An In atom (with a share of the trapped electrons; neighbours O at 2.27, 2.27, 2.29 and 2.40 Å; nearest metal Zn at 2.68 Å; 1.6 Å from the defect) at an O vacancy (charge 0; the missing O was bonded to 1 In and 3 Zn; nearest metals Zn at 1.6 Å, In at 1.6 Å, Zn at 2.3 Å, Zn at 3.0 Å and Zn at 3.1 Å) in InGaZnO₄ (amorphous, low density, 4.75 g/cm³) was studied in r²SCAN (remark: such values missed their lab check, which had only other elements; a learned potential made the glass; includes a lasting rearrangement of the glass), where its nuclear quadrupole interaction constant C_Q(¹¹⁵In) equals -196 MHz and its EFG tensor asymmetry equals 0.27. Within r²SCAN, an In atom (bonded to 4 O and 1 H; to 4 O without the defect; 2.01 Å from the defect) at interstitial H (charge -1; as H on metal; nearest metals Zn at 1.7 Å, In at 2.0 Å, Zn at 2.4 Å, Ga at 3.2 Å and In at 3.2 Å) in amorphous In-Ga-Zn-O (In:Ga:Zn = 4:2:3) (remark: such values missed their lab check, which had only other elements; a learned potential made the glass; usually not the lowest form at this charge) is found to have a nuclear quadrupole interaction constant C_Q(¹¹⁵In) of -342 MHz and an EFG tensor asymmetry of 0.48.